We ran DFT-r2SCAN on As replacing Ga near the interface between pseudomorphic In0.5Ga0.5As and the InP(001) substrate (5.2 Å into the In0.5Ga0.5As from interface 1, at a site bonded to 4 As) (remark: one site in one model; shallow levels aren't counted) and found that its charge state with the lowest formation energy at every Fermi level in the In0.5Ga0.5As gap is 1 e.
We ran DFT-r2SCAN on an O vacancy with 2 N in place of 2 O beside it near the interface of Al2O3 on cation-terminated In0.5Ga0.5As(001) (0.1 Å into the In0.5Ga0.5As from interface 1, the upper cation-terminated (001) face of In0.5Ga0.5As against Al2O3) (remark: one site in one model; shallow levels aren't counted) and found that its charge state with the lowest formation energy at every Fermi level in the In0.5Ga0.5As gap is 0.00 e.